formula	method	remark	0 K bond dissociation energy [eV]
gas-phase dissociation Ti(CF3)(OMe)3 → Ti(OMe)3 + CF3	r2SCAN-D4//ωB97X-D3(BJ)	not checked against measurements	2.66